Computed values

Task: estimate the r2SCAN molecular dynamics result for the recoil ejection of SiCl from the surface of Cl-modified (100) Si (2×1 reconstruction, starting termination of one H per dimer atom, 3.4 Cl-for-H substitutions per nm²) (COM kick to SiCl along the outward normal, E_recoil = 10.13 eV, 3 Si-Si bonds to slab, group's Si at depth 1.96 Å from topmost atom, A_cell = 1.18 nm², T = 0 K, one run).
Answer: E_kin,⊥(SiCl) at t = 111.6 fs 1.04 eV and E_kin,⊥(SiCl) at t = 140.2 fs 0.81 eV